Simulation summary

Crystal; Space group; Case; Theory; Remark; Result
CaHfN2; Imma; C2/m order; LDA; -; density of states within about 0.4 eV of the Fermi level 0.120 states/eV per atom
MgIrSrBa; R3m, #160; -; OFR2; doubtful; mean Fermi velocity 3.301 10⁵ m/s
lithium ruthenate; Immm, #71; -; MACE-MPA-0 (machine-learned potential); -; volume 9.1 Å³ per atom
Sn3Ni2; P-3m1, #164; -; MACE-MPA-0 (machine-learned potential); -; lowest optical phonon at the zone centre (negative if imaginary) 56.18 cm⁻¹
BaZrIrAl; F-43m; -; HSE06; -; "theoretical smallest direct gap 0.984 eV; hole mass (harmonic mean over directions) 0.182 m_e"
WRu4NiAl2; R-3m; +2.4% biaxial strain in the (10-10) plane; r²SCAN+SOC; -; density of states within about 0.2 eV of the Fermi level 0.679 states/eV per atom
AsS2; C2/m; +1% uniaxial strain along [010]; r²SCAN+D3(BJ); -; "hole mass (harmonic mean over directions) 0.414 m_e; energy relative to the unstrained cell 0.533 meV/atom; uniaxial stress, positive in tension 0.797 GPa"
ZnHg2Mg2Se5; R3m, #160; -; PET-OMat-S (machine-learned potential); -; "elastic constant C44 14.70 GPa; Poisson's ratio (Hill average) 0.335; longitudinal speed of sound in a polycrystal 3.510 km/s; transverse speed of sound in a polycrystal 1.747 km/s; elastic Debye temperature 192.7 K"
Ga2Cu3; P-3m1, #164; -; PBEsol; -; volume 13.8 Å³ per atom
V5Te4; I4/m, #87; +2.25% shear, axes [001] and [110]; optB88-vdW; -; "density of states within about 0.2 eV of the Fermi level 0.660 states/eV per atom; spin polarisation near the Fermi level -10.22 %; largest spin moment on one atom 0.163 μB"
epsilon-dititanium nitride; -; (110) in-plane biaxial strain of +2.4%, no out-of-plane cell relaxation; r2SCAN; -; "mean distance to the nearest neighbour 2.099 Å; shortest distance from Ti to its first shell of neighbours 2.083 Å; longest distance from Ti to its first shell of neighbours 2.127 Å"
GdO2; Fm-3m, #225; -; HSE06; -; theoretical band gap 0.00 eV
WSnS2Se2; C2/m, #12; -; HSE06; doubtful: it includes the strain energy of another functional's geometry; energy of formation -0.31 eV per atom
Sr4ZnCdO6; C2/m; at 4 GPa; PBEsol; -; volume 14.8 Å³ per atom
Ti3VO8; C222; -2.25% biaxial strain in the (100) plane, other dimensions held; r2SCAN; doubtful: the cells may be in different spin or electronic states, so their differences needn't come from the stated change; shortest distance from O to its first shell of neighbours 1.887 Å
BaKAs; F-43m, #216; in the KBaSb lattice; SOGGA; -; mean electron mass 0.20 electron masses